| Formula | Symmetry | System | Method | γ_surf [J/m^2] |
|---|---|---|---|---|
| cubic MgHf3 | Pm-3m | (100) facet | r²SCAN | 1.77 |